Computed values

Sc on Al's site next to Si on Al's site in wurtzite AlN (P63mc) (charge 0, spin 1/2, about C1 symmetry, nucleus: Al with 4 N at 1.90 to 1.94 Å, 2.94 Å from the atom with the most spin) was studied in HSE06 hybrid DFT, where its quadrupole coupling eQVzz/h of ²⁷Al equals -2.75 MHz, its field-gradient asymmetry η equals 0.81, its net spin on the atom (in its Voronoi cell) equals 0.157 electrons, its net s spin on the atom (in its PAW sphere) equals 0.004 electrons, its net p spin on the atom (in its PAW sphere) equals 0.022 electrons and its net d spin on the atom (in its PAW sphere) equals 0.017 electrons.